Simulation summary

HSE06 (relaxed in HSE06) run on interstitial oxygen in amorphous indium gallium zinc oxide (In:Ga:Zn = 3:1:2), at a site where it rests at charge 0 as a peroxide ion, with O bonded to Zn at 1.99 Å, In at 2.29 Å, In at 2.36 Å, and O bonded to In at 2.15 Å, In at 2.48 Å (remark: a learned potential made the glass; not checked against measurements, and a related check on crystals missed; one site in one model) finished: effective U parameter (correlation energy) = -0.56 eV